Task: estimate the GGA-PBE result for Fe2RhNi (space group No. 123) (under uniaxial strain of +1.5% in the [001] direction).
Answer: density of states within about 0.2 eV of the Fermi energy 1.089 states/eV per atom, spin polarisation near the Fermi level -75.34 %, maximum spin magnetic moment on a single atom 3.171 Bohr magnetons, E_strain 1.551 meV per atom and uniaxial tensile stress (negative in compression) 2.384 GPa

Task: estimate the GGA-PBEsol result for Ru2PtNi (space group No. 156).
Answer: density of states within about 0.2 eV of the Fermi energy 1.295 states/eV per atom and mean magnitude of the group velocity on the Fermi surface 3.149 10⁵ m/s

Q: What does GGA-PBEsol give for an atomically thin sheet of ZrMoS4?
A: The density of states within about 0.2 eV of the Fermi energy is 0.579 states/eV per atom.

Q: What does GGA-PBE give for WHfCAl (space group No. 160)?
A: The density of states within about 0.2 eV of the Fermi energy is 0.458 states/eV per atom, the mean magnitude of the group velocity on the Fermi surface is 3.934 10⁵ m/s, the VRH shear modulus G is 70.62 GPa, the Young's modulus E in the Hill approximation is 185.6 GPa, the second-order elastic constant C11 is 305.2 GPa and the second-order elastic constant C12 is 90.56 GPa.

Q: What does SCAN give for LiVS2 (space group P-3m1)?
A: The density of states within about 0.2 eV of the Fermi energy is 0.407 states/eV per atom and the mean magnitude of the group velocity on the Fermi surface is 3.144 10⁵ m/s.

Task: estimate the PBE+rVV10L result for L12 Pt3In (space group No. 221).
Answer: density of states within about 0.2 eV of the Fermi energy 0.779 states/eV per atom and mean magnitude of the group velocity on the Fermi surface 3.826 10⁵ m/s

Task: estimate the WC result for Mn2Co4InAl (space group No. 166).
Answer: density of states within about 0.2 eV of the Fermi energy 0.705 states/eV per atom, spin polarisation near the Fermi level 50.32 % and maximum spin magnetic moment on a single atom 2.756 Bohr magnetons

Q: What does AM05 give for nickel monoaluminide (space group No. 62)?
A: The density of states within about 0.2 eV of the Fermi energy is 0.375 states/eV per atom.